First-principles data

Cu<sub>5</sub>AuGa<sub>2</sub> (I4/mmm, tetragonal)
functional: r2SCAN
calculated bandgap: 0.00 eV